Computed values

LaPd2Ge2 (space group I4/mmm) was studied in r²SCAN, where its V/N equals 19.5 A^3/atom.
AlGaAs2 (space group P3m1) (3 + 3 superlattice) was studied in GFN1-xTB (tight binding), where its V/N equals 22.8 A^3/atom.
Co2PtCu (space group P2/m) was studied in EAM (force field), where its V/N equals 11.9 A^3/atom.
TaWS2Se2 (space group Pm) was studied in PBE+D3(BJ), where its V/N equals 19.3 A^3/atom.